First-principles data

| formula | case | theory | remark | result |
|---|---|---|---|---|
| AlN(0001) with θ(NH2) = 0.75 and θ(NH3) = 0.25 per top-layer Al atom | reaction N-H* + MoO2(acac)2 → N-MoO2(acac)* + Hacac (MoO2(acac)2 = bis(acetylacetonato)dioxomolybdenum), 1.00 nm² supercell | HSE06-D3(BJ)//r2SCAN+rVV10 | not checked against measurements; other bonds change too; the polar slab has an unscreened field | E(separated products) − E(separated reactants) -0.27 eV |
| TiN(111) with a full monolayer of O at the next-layer N lattice sites and 1/3 ML H bonded to O | reaction O-H* + HfCp(OMe)3 → O-Hf(C5H5)(OMe)2* + MeOH (with further changes of bonds; HfCp(OMe)3 = (cyclopentadienyl)trimethoxohafnium), 0.93 nm² supercell | optB88-vdW//r2SCAN+rVV10 | not checked against measurements | ΔE, separated reactants → adsorbed products -1.69 eV |